Computed values

V_Ge⁰ (site 2 of 3) in IrGe₂ (C2/m) (36-site supercell) was studied in r²SCAN, where its mean outward shift of the defect site's first shell of neighbours equals 0.118 Å and its largest shift of a host atom equals 0.262 Å.